- La₃AuSi₃ (C2/m): r²SCAN (remark: the magnetic order is undecided) maximum local magnetic moment 0.19 Bohr magnetons, J_s 0.00 T, unsigned degree of spin polarisation at E_F 0.00 %, E(lowest non-FM order) − E(FM) -3 meV per magnetic atom